Calculated properties

α-quartz SiO2(0001) with 9.7 geminal silanols per nm², etch step (*O)2Si(OH)2 + HCl(g) + H2O(g) → (*O)2SiCl(OH) + H2O(g) + H2O(g) (HCl replacing OH, with H2O as the proton's relay), 1.44 nm² cell by r2SCAN+rVV10 (remark: not checked against measurements; a proton is already shared or passed in the adsorbed state) → total adsorption energy of both molecules before reaction, negative if bound -0.99 eV